Calculated properties

Q: What does PBE0-D3(BJ)/SMD//B3LYP-D4 give for aqueous-phase Si–C scission by OH⁻ in the SiF3-CH2Si(OH)3 cluster model of SiC or SiCO (microsolvated by 3 extra waters, 1 mol/L etchant, associative route, not the most favorable path found) (remark: this method missed its lab check)?
A: The activation free energy at 25 °C (largest rise from the reactants or any earlier minimum) is 138.6 kJ mol⁻¹.

Task: estimate the r²SCAN+rVV10 result for the reaction AlCl3(g) → AlCl2* + Cl* (dissociative adsorption; AlCl2 goes to the N atom and Cl to the Ga atom) at two top atoms that face each other across a trough (bare Ga and bare N) on clean GaN(10-10) (1.32 nm² cell).
Answer: zero-point correction to E_a from the adsorbed state -0.01 eV, ΔZPE of the transition state relative to the separated reactants 0.03 eV, ZPE correction to the adsorption energy of the unreacted adsorbed state 0.04 eV and zero-point vibrational energy (ZPVE) correction to the reaction energy of the product relative to the separated reactants 0.02 eV

Q: What does RPBE give for a 4-atom Pd cluster on bare TiC(100) (unreacted with the surface) (remark: the same calculation in r2SCAN+rVV10 missed its lab check)?
A: The ΔE(upright or heaped − flat-lying) is 0.91 eV.

Task: estimate the binary-encounter-Bethe (BEB) theory on G0W0 levels//ωB97X-D3(BJ) result for gaseous MoO2Cl2(NMe3) (name: dichlorodioxo(trimethylamine)molybdenum) (remark: not checked against measurements).
Answer: σ_ion (total, electron impact, 12 eV) 0.435 Å², σ_ion (total, electron impact, 15 eV) 2.83 Å², σ_ion (total, electron impact, 20 eV) 8.43 Å², σ_ion (total, electron impact, 30 eV) 16.5 Å², σ_ion (total, electron impact, 50 eV) 23.5 Å² and σ_ion (total, electron impact, 70 eV) 25.2 Å²

Task: estimate the r²SCAN+rVV10//rev-vdW-DF2 result for the SiI3OCH(CH3)2* fragmentation step giving CH3CH(CH3)O* + SiI3* on a Ti5Si3(0001) slab with an Si/Ti mixed termination (remark: the same calculation in rev-vdW-DF2 missed its lab check; run without spin, with rev-vdW-DF2's change with spin added; the program warned about an electronic state; it probably has a faster way to split; further bonds break past the saddle).
Answer: E_TS relative to the gas-phase reactant -2.64 eV

Task: estimate the DFT (r2SCAN) result for an O atom (bonded to 2 In and 1 Ga; 3.31 Å from the defect) at interstitial H (charge +1; as a hydroxyl; nearest metals In at 2.6 Å, Zn at 2.7 Å, In at 2.8 Å, Zn at 2.9 Å and In at 3.0 Å) in amorphous 1:2:1 indium-gallium-zinc oxide (remark: not checked against measurements; a learned potential made the glass; without the cell's charged background, about 0.2 eV higher per unit of positive charge; with the core hole its sign may differ).
Answer: O 1s binding energy shift in the initial-state approximation, relative to the O mean in the pristine film 0.00 eV and O 1s BE shift (initial state only, same atom, defective minus pristine) 0.04 eV

Task: estimate the hybrid DFT (HSE06) result for the Ta-O pair (Ta_Zr–O_i) in monoclinic zirconia (energetically preferred configuration in each charge state) (remark: not checked against measurements).
Answer: relaxation volume at charge -1, Fermi level at the top of the valence band -3.6 Å³, V_rel (q = -1, E_F = CBM) -3.1 Å³, slope of defect formation energy vs. (001) biaxial tensile strain, charge state -1, Fermi level at VBM 88 meV/% and linear coefficient of E_f(ε) for uniaxial stress in the [100] direction, ε > 0 in tension, charge state -1, ε_F at the VBM 66 meV/%

Q: What does HSE06 on r²SCAN geometries give for an O atom (bonded to 2 Ga and 2 Zn; 3.84 Å from the defect) at interstitial H (charge -1; as a hydroxyl; nearest metals Ga at 2.3 Å, Zn at 2.4 Å, Zn at 2.5 Å, Zn at 2.6 Å and In at 2.6 Å) in amorphous InGaZnO4 (cooled at 3 K/ps) (remark: such values missed their lab check; a learned potential made the glass; it may ionize in a larger cell; metals trap two of the electrons, and in HSE06 such forms are almost never as stable as charge +1)?
A: The ¹⁷O NMR quadrupolar coupling parameter C_Q is 4.09 MHz.

Task: estimate the binary-encounter-Bethe (BEB) theory on G0W0 levels//ωB97X-D3(BJ) result for gaseous Ru(PMe3) (name: (trimethylphosphine)ruthenium) (remark: not checked against measurements; G0W0's first level is far from the vertical ionization energy).
Answer: Maxwellian electron-impact ionization rate coefficient at T_e = 2 eV 3.7e-15 m³/s, Maxwellian electron-impact ionization rate coefficient at T_e = 3 eV 1.5e-14 m³/s, Maxwellian electron-impact ionization rate coefficient at T_e = 5 eV 6e-14 m³/s and Maxwellian electron-impact ionization rate coefficient at T_e = 10 eV 2.2e-13 m³/s

Task: estimate the r²SCAN+rVV10 result for t-Hf0.25Zr0.75O2:Ca (P42/nmc) with 6.25% Ca on the cation sublattice and 3.12% charge-compensating V_O on the O sublattice (0 GPa, Zr23Hf7Ca2O62 quasirandom supercell, single configuration) (remark: not checked against measurements; the tetragonal cell is distorted, and is tetragonal only on average).
Answer: ⟨ε_∞⟩ 4.87

Task: estimate the harmonic transition-state theory on RPBE//rev-vdW-DF2 result for the reaction ZrCl* + H* → Zr* + HCl* on Al-terminated D023-ZrAl3(110) (remark: no saddle was found on the path).
Answer: log10 of the reverse reaction rate per site in s⁻¹ at unit coverages and 300 °C 12.9

Task: estimate the TASK on r²SCAN geometries result for As-doped GaN (P63mc, 2.78% of N sites substituted, 1.2×10²¹ cm⁻³) (periodically repeated neutral dopants, lattice constants fixed at the undoped r2SCAN values, no SOC) (remark: not checked against measurements).
Answer: zone-folding-corrected conduction-band group velocity relative to the undoped band's, at the Fermi level that one electron per dopant would give 0.99, retained spectral weight (unfolded conduction band, at the level for 1 electron/dopant) 94 %, As-projected weight of the conduction band at the E_F expected for one electron per dopant 0.7 % and fraction of the conduction band on the replaced host atom prior to doping, at the filling level for one electron per dopant 1.8 %

Q: What does r²SCAN+rVV10 give for a single Ga atom adsorbed on clean GaAs(110)?
A: The nearest-neighbor Ga distance at the saddle point of the minimum-barrier hop is 2.69 Å, the h_TS of the easiest hop (zero at the clean surface's outermost atom) is 1.27 Å, the q_Bader(TS), lowest-barrier hop is 0.33 e and the abs(μ_spin) on the adatom (Hirshfeld, easiest-hop saddle) is 0.40 μ_B.

Q: What does rev-vdW-DF2 give for CHCF_ads on iridium (100) (remark: this method missed its lab check on binding energies)?
A: The harmonic Gibbs free energy of adsorption at 10 Pa and 200 °C is -3.12 eV, the harmonic Gibbs free energy of adsorption at 10 Pa and 300 °C is -2.85 eV and the harmonic Gibbs free energy of adsorption at 10 Pa and 400 °C is -2.58 eV.

Q: What does RPBE on rescaled PBEsol geometries give for the solute element Ge at the (100)-oriented free surface of copper in #225 (unreconstructed vicinal (9 -1 1) surface, steps along [011], terrace width 11.4 Å, one Ge per 7.6 Å of step length, relative to Ge substituting for a surface-layer Cu atom at the terrace center) (remark: not checked against measurements)?
A: The E_site (solute replacing Cu at the step edge) is -0.15 eV, the site energy for substitution of a top-layer Cu atom at the foot of the step is 0.15 eV, the site energy as a step-attached adatom (extra Cu atom referenced to the bulk) is 0.04 eV and the site energy as a terrace adatom (extra Cu atom referenced to the bulk) is 0.28 eV.

Q: What does HSE06 (partly with r²SCAN force constants) + T-matrix and Boltzmann transport give for a substitutional Au impurity at the Hf site in monoclinic hafnium oxide in #14 (1E20 defects/cm3 of charge -3, Au shifted off its lattice site (interstitial-like, adjacent vacancy), phonon scattering by carriers not included) (remark: the same calculation in r2SCAN missed its lab check on dopants that give free carriers; the defect's scattering is probably a little low; the host's anharmonic force constants fit less well than usual)?
A: The mean defect-induced phonon scattering rate at 1.5 THz is 72 ns⁻¹, the mean defect-induced phonon scattering rate at 2 THz is 150 ns⁻¹, the mean defect-induced phonon scattering rate at 3 THz is 120 ns⁻¹, the mean defect-induced phonon scattering rate at 4 THz is 110 ns⁻¹, the mean defect-induced phonon scattering rate at 6 THz is 140 ns⁻¹ and the mean defect-induced phonon scattering rate at 8 THz is 160 ns⁻¹.

Q: What does ωB97X-D3(BJ) give for gaseous Sn(N(CH3)2)3(HCOO)?
A: The net dipole moment is 0.79 D.

Task: estimate the LAK on r²SCAN geometries result for an In atom (bonded to 5 O at 2.11 to 2.17 Å) in non-crystalline In-Zn oxide of metal composition In:Zn = 1:2 (defect-free quenched configuration #3) (remark: such values missed their lab check, which had only other elements; a learned potential made the glass).
Answer: QCC C_Q for In-115 211 MHz

Task: estimate the PBEsol ΔSCF on r²SCAN geometries result for the P-H pair (P_Si–H_i) in zircon-type hafnium silicate (charge 0, atom: Hf with 8 O at 2.10 to 2.29 Å, 3.1 Å from the defect) (remark: such values missed their lab check, which had only other elements; the frozen core may make Hf's shifts 10 to 20% too large).
Answer: Hf 4f binding energy shift with respect to the pristine bulk -0.26 eV

Q: What does DD-PBE0 on HSE06 geometries give for the Cl-Ge pair (Cl_O–Ge_Al) in α-alumina in #167 (charge +1, spin 1/2, about C1 symmetry, nucleus: O with 1 Ge at 1.83 Å and 3 Al at 1.85 to 2.02 Å, 1.83 Å from the atom with the most spin) (remark: this charge is never the stable one; the sign means little, as η is near 1)?
A: The ¹⁷O C_Q is -2.84 MHz.

Q: What does hybrid DFT (HSE06) give for the Cl-Mg pair (Cl_C–Mg_Si) in 4H-silicon carbide (energetically preferred configuration in each charge state) (remark: its two charges lie on unlike sites or axes; not checked against measurements)?
A: The donor level (+1/0) above E_v is 2.40 eV, the pressure coefficient of the energy separation from the VBM up to the (+1/0) level is 9 meV/GPa and the pressure coefficient of the (+1/0) transition level relative to the conduction band, as depth below the CBM is -6 meV/GPa.

Q: What does DFT (PBEsol) give for anatase TiO2 with 2 Nd for Ti and 1 O vacancy in 16 formula units (lowest arrangement found, stress-free, space group P1, the ideal anatase cell's axes a ≤ b, single domain at 0 K and fixed strain) (remark: the same calculation in r2SCAN+rVV10 missed its lab check; the anatase cell is partly reconstructed; functionals give different space groups; the cell is polar, so this may be a frozen ferroelectric's response)?
A: The middle principal value of the diagonalised static permittivity tensor is 42.2 and the largest eigenvalue of the static dielectric tensor is 63.1.

Q: What does DD-RSH-CAM give for the Mo interstitial in ScAl7N8 in #8 (alloy with an ordered atomic arrangement) (remark: a lower state may be missing; less sure for a partly filled d or f shell; a charge may not be stable; this method missed its lab check)?
A: The transition level (0/−3) above E_v is 5.80 eV and the transition level (0/−3) below E_c is 0.20 eV.

Q: What does r²SCAN ΔSCF give for the Cl-H pair (Cl_Te–H_i) in zinc-blende cadmium telluride in #216 (charge 0, atom: Cd with 1 H at 1.87 Å, 3 Te at 2.84 to 2.97 Å and 1 Cl at 3.50 Å, 1.9 Å from the defect) (remark: such values missed their lab check, which had only other elements)?
A: The Cd 3d binding energy shift with respect to the pristine bulk is -0.04 eV, the Cd 3d initial-state CLS vs. defect-free bulk is -0.07 eV and the ΔE_B(Cd 3d) due to final-state effects (vs. the pristine host) is 0.03 eV.

Task: estimate the DFT (r2SCAN) result for ruthenium dioxide in #136 (rutile-type, [001] shear of (010) planes, otherwise stress-free) (remark: run without spin, though a magnetic state lies lower at the highest stress).
Answer: strain normal to the shear plane at 21% shear strain 3.0 % and strain normal to the shear plane at 24.5% shear strain 3.9 %

Q: What does r²SCAN-D4/SMD//B3LYP-D4 give for WO2(OH)–OWO2OH + H3O⁺(aq) (W–O acid hydrolysis, WO3 cluster model) (2 additional explicit water molecules, 1 M etchant, hydrolysis) (remark: this method missed its lab check; includes the metal's uptake of water; the metal may hold too few waters; forms with a further bridge, which can be much lower, were left out)?
A: The Gibbs free energy of association of the separated reactants into the reactant complex at 25 °C is -10.0 kJ mol⁻¹ and the product-complex free energy at 25 °C, referenced to the free reactants is 20.5 kJ mol⁻¹.

Task: estimate the PBEsol on HSE06 geometries result for the B-F pair (B_Mg–F_O) in B1 magnesium oxide (charge -1, spin 1/2, about Cs symmetry, nucleus: Mg with 5 O at 2.02 to 2.42 Å and 1 B at 2.25 Å, 2.25 Å from the atom with the most spin).
Answer: ²⁵Mg nuclear quadrupole coupling constant -10.4 MHz and spin-up minus spin-down electron count in the atom's Voronoi cell 0.080 electrons

Q: What does r²SCAN with semicore states give for a Ga atom (bonded to 5 O at 1.86 to 2.05 Å) in am-Ga2O3 (defect-free quenched configuration #8) (remark: such values missed their lab check; a learned potential made the glass; the sign means little, as η is near 1)?
A: The C_Q(⁷¹Ga) is -9.8 MHz.

Task: estimate the HSE06 (partly with r²SCAN force constants) + T-matrix and Boltzmann transport result for the Ni interstitial in zincite (zinc oxide) (defect charge +2, spin moment 2 μ_B, concentration 1·10²⁰ cm⁻³, neglecting scattering by free electrons and holes) (remark: the same calculation in r2SCAN missed its lab check on dopants that give free carriers; the defect's scattering is probably a little low; leaves out scattering by the defect's spin or reorientation).
Answer: mean phonon-defect scattering rate at 1.5 THz (force-constant perturbation only) 2.9 ns⁻¹, mean phonon-defect scattering rate at 2 THz (force-constant perturbation only) 23 ns⁻¹, mean phonon-defect scattering rate at 3 THz (force-constant perturbation only) 76 ns⁻¹ and mean phonon-defect scattering rate at 4 THz (force-constant perturbation only) 98 ns⁻¹

Q: What does DFT (PBEsol) give for P migration by the vacancy mechanism in theta-TaN in P-6m2 (path: the lowest for long-range travel within one plane, on N's site, paired with a vacancy of N) (remark: a rival form or path lies close; a doubtful electronic state; not checked against measurements)?
A: The migration barrier at a hydrostatic volumetric strain of -1.5% is 4.567 eV, the migration barrier at a hydrostatic volumetric strain of +1.5% is 4.494 eV, the migration energy at -2% biaxial strain in the (001) plane is 4.663 eV, the migration energy at +2% biaxial strain in the (001) plane is 4.330 eV, the E_m under [100] uniaxial stress at -1% strain (most favourable orientation) is 4.477 eV and the E_m under [100] uniaxial stress at +1% strain (most favourable orientation) is 4.474 eV.

Task: estimate the PW6B95-D3(BJ)//ωB97X-D3(BJ) result for the gas-phase reaction HfCp2Cl2 + cyclo[NHSiH2NHSiH2] → Hf(NHSiH2NHSiH2(cyclo[CHCHCHCHCH]))CpCl2 (second reactant: a molecular model of a silazane ring of two Si; surface modeled: silicon nitride) (remark: not checked against measurements; the new group bends back onto the metal, which a surface may not allow; a structure keeps a stray imaginary mode).
Answer: ΔH_rxn at 298 K -10.2 kJ mol⁻¹

Task: estimate the DFT (r2SCAN) result for a Zn atom (bonded to 5 O; 3.74 Å from the defect) at an O vacancy holding one H (charge -1; as H on metal; the missing O was bonded to 1 Ga and 3 Zn; nearest metals Zn at 1.7 Å, Ga at 1.9 Å, Zn at 1.9 Å, Zn at 2.0 Å and Zn at 3.5 Å) in non-crystalline Ga-Zn oxide of metal composition Ga:Zn = 1:2 (remark: such values missed their lab check; a learned potential made the glass; it may ionize in a larger cell; metals trap two of the electrons, and in HSE06 such forms are almost never as stable as charge +1).
Answer: C_Q(⁶⁷Zn) 32.4 MHz and electric field gradient asymmetry parameter 0.40